Simulation summary

a-SiO$_{2}$ at a surface coverage of 4.1 OH/nm², reaction (O)2Ta(NMe2)3* + H2O → (O)2Ta(NMe2)2(OH)* + HNMe2 (co-reactant's ligand exchange; following O-H* + Ta(NMe2)5 → O-Ta(NMe2)4* + HNMe2 and then O-H* + O-Ta(NMe2)4* → (O)2Ta(NMe2)3* + HNMe2; the grafted Ta is bonded to two O of the surface), 1.45 nm² cell / r²SCAN+rVV10 (remark: one patch of a glass that a learned potential made) / ΔZPE (adsorbed reactants → transition state): -0.08 eV / ZPE correction to the TS energy (relative to separated reactants): 0.03 eV / ZPE correction to the pre-reaction adsorption energy: 0.10 eV / ZPE correction to the reaction energy from separated reactants to separated products: 0.13 eV